| Compound | Space group | Case | Functional | Seebeck coefficient with 10¹⁹ electrons per cm³ at 300 K from the bands alone [μV/K] | Conductivity mass with 10¹⁹ electrons per cm³ at 300 K [mₑ] | Complexity factor with 10¹⁹ electrons per cm³ at 300 K | Peak power factor with electrons at 300 K for 10 fs [μW/(cm K²)] | Peak power factor with electrons at 300 K for 10 fs along the best axis [μW/(cm K²)] | Ratio of the best axis's peak power factor with electrons at 300 K to the worst axis's at that doping |
|---|---|---|---|---|---|---|---|---|---|
| Cd3MgSb8 | C222, no. 21 | temperature: 300, bands: hse06, doping: 19 | Boltzmann transport at a constant relaxation time (r2SCAN's bands fitted to HSE06's, with spin-orbit coupling) | -113 | 0.18 | 1.1 | 2.0 | 3.5 | 3.1 |
| rock-salt GeTe | - | temperature: 300, bands: hse06, doping: 19 | Boltzmann transport at a constant relaxation time (r2SCAN's bands fitted to HSE06's, with spin-orbit coupling) | -220 | 0.10 | 12.1 | 34.2 | 34.2 | 1.0 |
| Au3Lu3Sb4 | I-43d, no. 220 | temperature: 300, bands: hse06, doping: 19 | Boltzmann transport at a constant relaxation time (r2SCAN's bands fitted to HSE06's, with spin-orbit coupling) | -286 | 0.26 | 6.5 | 14.8 | 14.8 | 1.0 |
| PbBiSbTe | R3m | temperature: 300, bands: hse06, doping: 19 | Boltzmann transport at a constant relaxation time (r2SCAN's bands fitted to HSE06's, with spin-orbit coupling) | -79 | 0.11 | 10.9 | 13.1 | 15.6 | 2.0 |
| KCuCl4 | I4/mcm | temperature: 300, bands: hse06, doping: 19 | Boltzmann transport at a constant relaxation time (r2SCAN's bands fitted to HSE06's, with spin-orbit coupling) | -429 | 1.49 | 2.6 | 12.2 | 21.3 | 2.8 |
| AlGa12InN14 | Pmm2, no. 25 | temperature: 300, bands: hse06, doping: 19 | Boltzmann transport at a constant relaxation time (r2SCAN's bands fitted to HSE06's, with spin-orbit coupling) | -124 | 0.24 | 0.9 | 1.8 | 2.1 | 2.0 |